YFe2Si2 [No. 139], (100)-oriented surface, 5.9 Å thin film | DFT-PBEsol (remark: doubtful) | average nearest-neighbor distance: 2.385 Å | height difference between the highest and lowest nuclei in the film: 3.975 Å | minimum distance between any two atoms: 2.193 Å
TiPtSi2 [No. 31], (010)-oriented surface, 5.5 Å thin film | DFT-PBEsol | average nearest-neighbor distance: 2.489 Å | height difference between the highest and lowest nuclei in the film: 4.088 Å | minimum distance between any two atoms: 2.422 Å
Mg5ZnO6 [C2/m], (100) surface, 19.2 Å film | DFT-PBE | average nearest-neighbor distance: 2.120 Å | height difference between the highest and lowest nuclei in the film: 17.17 Å | minimum distance between any two atoms: 2.099 Å
ordered Sc0.8Al0.2N [No. 12], (100)-oriented surface, 4.5 Å thin film | DFT-PBE | average nearest-neighbor distance: 1.970 Å | height difference between the highest and lowest nuclei in the film: 3.005 Å | minimum distance between any two atoms: 1.895 Å
Ni2Cu [No. 164], (11-20)-oriented surface, 6.3 Å thin film | DFT-PBE | average nearest-neighbor distance: 2.417 Å | height difference between the highest and lowest nuclei in the film: 5.018 Å | minimum distance between any two atoms: 2.378 Å
ordered MgSe0.4Te0.6 [No. 12], (100)-oriented surface, 13.7 Å thin film | DFT-r2SCAN | average nearest-neighbor distance: 2.726 Å | height difference between the highest and lowest nuclei in the film: 13.10 Å | minimum distance between any two atoms: 2.537 Å
Fe2CoNi [No. 123], (110)-oriented surface, 6.1 Å thin film | DFT-PBEsol | average nearest-neighbor distance: 2.386 Å | height difference between the highest and lowest nuclei in the film: 4.150 Å | minimum distance between any two atoms: 2.334 Å
HgTe [No. 216], (110)-oriented surface, 11.8 Å thin film | DFT-PBE | average nearest-neighbor distance: 2.833 Å | height difference between the highest and lowest nuclei in the film: 9.812 Å | minimum distance between any two atoms: 2.810 Å
Bi2Sb2S3Te3 [No. 8], (010)-oriented surface, 8.3 Å thin film | DFT-PBEsol | average nearest-neighbor distance: 2.622 Å | height difference between the highest and lowest nuclei in the film: 11.54 Å | minimum distance between any two atoms: 2.441 Å
Ta2WSi6, thin film exposing the (001) face, ~13 Å thick ({0001} of the parent hexagonal lattice), outermost Ta replaced by V | DFT-PBE | average nearest-neighbor distance: 2.521 Å | out-of-plane distance between the outermost atoms: 11.00 Å | nearest-neighbor distance between a substituted site and the rest of the film: 2.418 Å
ScCdInO4 [R3m], (11-20) surface, 3.4 Å film | DFT (LDA) | average nearest-neighbor distance: 2.020 Å | height difference between the highest and lowest nuclei in the film: 2.546 Å | minimum distance between any two atoms: 1.920 Å
tetragonal BaO2 [I4/mmm], (001) surface, 3.5 Å film | DFT-PBE | average nearest-neighbor distance: 1.957 Å | height difference between the highest and lowest nuclei in the film: 1.522 Å | minimum distance between any two atoms: 1.522 Å
LiP5 [No. 33], (100)-oriented surface, 15.8 Å thin film | DFT-PBE | average nearest-neighbor distance: 2.274 Å | height difference between the highest and lowest nuclei in the film: 14.49 Å | minimum distance between any two atoms: 2.193 Å
NaSc2AgO4 [No. 12], (010)-oriented surface, 8.0 Å thin film | DFT-PBEsol | average nearest-neighbor distance: 2.056 Å | height difference between the highest and lowest nuclei in the film: 6.536 Å | minimum distance between any two atoms: 1.936 Å
BiSb3 [No. 160], (11-20)-oriented surface, 4.4 Å thin film | DFT-PBEsol | average nearest-neighbor distance: 2.912 Å | height difference between the highest and lowest nuclei in the film: 2.541 Å | minimum distance between any two atoms: 2.887 Å
TiCu, thin film exposing the (001) face, about 12 Å thick, with nickel in place of the outermost titanium | DFT-PBE | average nearest-neighbor distance: 2.476 Å | out-of-plane distance between the outermost atoms: 9.437 Å | nearest-neighbor distance between a substituted site and the rest of the film: 2.397 Å
Si3C5, 2D sheet | DFT-PBEsol | average nearest-neighbor distance: 1.602 Å | out-of-plane distance between the outermost atoms: 0.000 Å | unit-cell parameter a: 5.884 Å | average distance between C and its 3 nearest neighbours: 1.662 Å | average distance between Si and its 3 nearest neighbours: 1.772 Å
TiO2 [No. 62], (001)-oriented surface, 9.0 Å thin film | DFT-PBE | average nearest-neighbor distance: 1.858 Å | height difference between the highest and lowest nuclei in the film: 7.720 Å | minimum distance between any two atoms: 1.804 Å
GdInN2 [No. 166], (11-20)-oriented surface, 7.0 Å thin film | DFT-PBE | average nearest-neighbor distance: 2.234 Å | height difference between the highest and lowest nuclei in the film: 5.315 Å | minimum distance between any two atoms: 2.181 Å
LiNbO3-type LiTaO3, (11-20)-oriented surface, 7.8 Å thin film | DFT-PBE | average nearest-neighbor distance: 1.906 Å | height difference between the highest and lowest nuclei in the film: 7.960 Å | minimum distance between any two atoms: 1.796 Å
ordered NaCl0.6Br0.4 [No. 12], (100)-oriented surface, 9.1 Å thin film | DFT-PBEsol | average nearest-neighbor distance: 2.758 Å | height difference between the highest and lowest nuclei in the film: 8.459 Å | minimum distance between any two atoms: 2.670 Å
HfTiN [No. 65], (010)-oriented surface, 14.9 Å thin film | DFT-r2SCAN | average nearest-neighbor distance: 2.128 Å | height difference between the highest and lowest nuclei in the film: 14.07 Å | minimum distance between any two atoms: 2.084 Å
K2PtCl6-type Rb2WCl6, (111)-oriented surface, 11.4 Å thin film | DFT-PBEsol | average nearest-neighbor distance: 2.595 Å | height difference between the highest and lowest nuclei in the film: 8.441 Å | minimum distance between any two atoms: 2.360 Å
Y2SSe2 [No. 187], (11-20)-oriented surface, 4.4 Å thin film | DFT-PBE | average nearest-neighbor distance: 2.676 Å | height difference between the highest and lowest nuclei in the film: 2.976 Å | minimum distance between any two atoms: 2.543 Å